Calculated properties

## Cu2WTe4 (space group I-42m)
r2SCAN meta-GGA results
ρ: 6.65 g/cm^3
energy above the convex hull of competing phases: 12 meV atom⁻¹
cohesive energy per atom: 3.64 eV atom⁻¹

## Cu10Mn3S8 (space group Cc)
r2SCAN meta-GGA results
remark: the magnetic order is undecided
maximum local moment m_max: 4.16 μ_B
magnetisation μ0M: 0.00 T
energy gain of the FM state over the most stable alternative spin configuration: -122 meV per magnetic atom

## WB3 (10-10) (space group P-3m1)
r2SCAN meta-GGA results
surface energy σ: 3.17 J/m2

## Co3Zn (space group Pm-3m)
r2SCAN meta-GGA results
maximum local moment m_max: 1.87 μ_B
magnetisation μ0M: 1.34 T
absolute value of the spin polarization at EF: 67 %
energy gain of the FM state over the most stable alternative spin configuration: 107 meV per magnetic atom

## LiZn4InN4 (space group C2)
HSE06 hybrid DFT results
theoretical Eg (direct): 0.74 eV
ρ: 6.05 g/cm^3

## Ba2Sr2Al2TaNbO12 (space group Pmmm)
HSE06 hybrid DFT results
formation energy from the elements: -3.10 eV atom⁻¹

## SiC3 (space group C2/m)
r2SCAN meta-GGA results
ρ: 1.60 g/cm^3
energy above the convex hull of competing phases: 807 meV atom⁻¹
cohesive energy per atom: 6.22 eV atom⁻¹

## Si2CS2 (space group I-4m2)
HSE06+D3 results
magnetic moment: 0.00 Bohr magnetons per atom

## Fe6GeTe6S2 (space group C222)
r2SCAN meta-GGA results
elastic shear modulus: 13 GPa
tensile modulus: 32 GPa

## LiAu2Sn (space group Fm-3m)
r2SCAN meta-GGA results
current spin polarization P (majority minus minority): 0.00 %
minimum plasma frequency over all directions: 7.01 eV
largest principal plasma frequency: 7.01 eV
resistivity–mean free path product: 11.4 10⁻¹⁶ Ω m²
ρλ along the best axis: 11.4 10⁻¹⁶ Ω m²
resistivity × electron MFP, worst axis: 11.4 10⁻¹⁶ Ω m²

## ZnIn2P4 (space group I-42d)
r2SCAN+rVV10 results
formation energy from the elements: -0.23 eV atom⁻¹

## cubic La2O3, temperature: 300
HSE06 hybrid DFT results
lattice thermal conductivity along the c axis at 300 K (BTE, HSE06): 6.43 W m-1 K-1